Simulation summary

Within DFT (PBEsol), In₂LaS₆Y [Pmn2₁] (remark: doubtful: the cell and its end members may not have kept one structure) is found to have an YInS₃–LaInS₃ mixing energy (Pnma endmembers as reference) of 1.449 meV/atom.